First-principles data

Crystal & Symmetry & Method & Charge-current spin polarization P$_{j}$ (majority spin positive) [%] & Smallest principal value of the plasma frequency tensor [eV] & Largest principal plasma frequency [eV] & Resistivity × mean free path (ρλ) [10⁻¹⁶ Ω m²] & Best-axis resistivity scaling figure of merit ρ$_{0}$ × λ [10⁻¹⁶ Ω m²] & ρλ along the worst axis [10⁻¹⁶ Ω m²] \\
\hline
B31 NiSi & - & DFT (r2SCAN) & 0.00 & 5.06 & 5.71 & 12.9 & 10.9 & 15.2 \\
Co$_{3}$Si & P6$_{3}$/mmc, #194 & DFT (r2SCAN) & 74 & 4.04 & 5.92 & 12.0 & 8.5 & 15.1 \\
WRu$_{2}$Ir & Ama2, #40 & DFT (r2SCAN) & 0.00 & 4.49 & 4.81 & 11.2 & 10.8 & 11.9 \\
Ru2Si & Pnma & DFT (r2SCAN) & 0.00 & 2.94 & 4.45 & 12.5 & 9.1 & 16.0 \\
B2 HfNi & Pm-3m & DFT (r2SCAN) & 0.00 & 6.04 & 6.04 & 7.2 & 7.2 & 7.2 \\
Mo$_{2}$FeAl$_{3}$ & R-3m, #166 & DFT (r2SCAN) & -10 & 3.27 & 3.87 & 14.1 & 12.9 & 17.1 \\
YCuAl & P-62m, #189 & DFT (r2SCAN) & 0.00 & 3.51 & 4.39 & 14.9 & 11.7 & 17.3 \\
TaNi$_{5}$ & Cmmm, #65 & DFT (r2SCAN) & 0.00 & 2.90 & 3.88 & 12.7 & 10.5 & 18.8 \\
theta-CuAl$_{2}$ & - & DFT (r2SCAN) & 0.00 & 8.54 & 9.09 & 7.9 & 6.9 & 8.4 \\
Co$_{3}$Be$_{2}$Si & P-3m1, #164 & DFT (r2SCAN) & 0.00 & 5.15 & 5.38 & 11.5 & 11.3 & 11.8 \\
cubic Laves phase HfCo$_{2}$ & - & DFT (r2SCAN) & 54 & 3.25 & 3.25 & 18.1 & 18.1 & 18.1 \\
WRh & Pmma, #51 & DFT (r2SCAN) & 0.00 & 6.29 & 7.41 & 6.9 & 5.8 & 8.1 \\
TiCoRu2Al2 & P3m1 & DFT (r2SCAN) & 0.00 & 3.10 & 3.74 & 17.0 & 15.4 & 21.4 \\
L12 LuAl3 & Pm-3m & DFT (r2SCAN) & 0.00 & 6.31 & 6.31 & 13.4 & 13.4 & 13.4 \\
Y$_{2}$Ir$_{3}$Al$_{9}$ & Cmcm, #63 & DFT (r2SCAN) & 0.00 & 2.18 & 3.86 & 22.5 & 16.9 & 48.4 \\
TiTa$_{3}$Co$_{8}$Ga$_{3}$Si & Pm-3m, #221 & DFT (r2SCAN) & 100 & 2.90 & 2.90 & 28.0 & 28.0 & 28.0 \\
La$_{2}$Ir$_{3}$Al$_{9}$ & Cmcm, #63 & DFT (r2SCAN) & 0.00 & 2.13 & 3.46 & 24.3 & 18.4 & 45.5 \\
ScOs5Al7 & I4mm & DFT (r2SCAN) & 0.00 & 2.11 & 3.52 & 19.6 & 15.4 & 43.6 \\
SrCu2Si & Cmcm & DFT (r2SCAN) & 0.00 & 4.45 & 5.37 & 13.1 & 11.3 & 15.1 \\
YRuSi & P4/nmm, #129 & DFT (r2SCAN) & 0.00 & 3.45 & 3.46 & 16.4 & 16.1 & 17.0 \\
MoBe$_{2}$ & P6$_{3}$/mmc, #194 & DFT (r2SCAN) & 0.00 & 2.61 & 3.23 & 25.8 & 20.5 & 29.6 \\
ReRh & Pbcm, #57 & DFT (r2SCAN) & 0.00 & 4.48 & 5.18 & 10.4 & 9.0 & 11.4 \\
MnFe$_{3}$Co$_{4}$ & Im-3m, #229 & DFT (r2SCAN) & 93 & 5.55 & 5.55 & 14.9 & 14.9 & 14.9 \\
CsCl-type MnNi & - & DFT (r2SCAN) & 80 & 6.35 & 6.35 & 9.9 & 9.9 & 9.9 \\
Ti$_{3}$Ni$_{12}$Al & Im-3m, #229 & DFT (r2SCAN) & 0.00 & 2.53 & 2.53 & 25.0 & 25.0 & 25.0 \\
HfNi$_{3}$ & Pm-3m, #221 & DFT (r2SCAN) & 0.00 & 2.45 & 2.45 & 49.3 & 49.3 & 49.3 \\
L21 Ni$_{2}$ZrSn & - & DFT (r2SCAN) & 0.00 & 4.00 & 4.00 & 13.8 & 13.8 & 13.8 \\
CaCu5-type ThNi$_{5}$ & - & DFT (r2SCAN) & 11 & 3.43 & 4.09 & 12.4 & 9.9 & 14.3 \\
Sc$_{2}$Ir$_{3}$Al$_{9}$ & C2/c, #15 & DFT (r2SCAN) & 0.00 & 2.24 & 3.81 & 21.9 & 17.3 & 41.4 \\
Ac2Al9 & I4/mmm & DFT (r2SCAN) & 0.00 & 2.43 & 4.17 & 21.1 & 16.8 & 43.3 \\
Fe2Co & I4/mmm & DFT (r2SCAN) & 71 & 6.66 & 6.80 & 10.3 & 9.8 & 11.4 \\
Ta$_{8}$Ni$_{3}$Al$_{13}$ & R-3m, #166 & DFT (r2SCAN) & 0.00 & 2.38 & 2.46 & 32.4 & 30.7 & 33.3 \\